{"compound": "La3MnSi2", "space_group": "Pnma", "method": "r²SCAN", "minimum Mn–Si interatomic distance [Å]": 2.55, "minimum La–Mn interatomic distance [Å]": 3.10, "minimum La–Si interatomic distance [Å]": 3.12}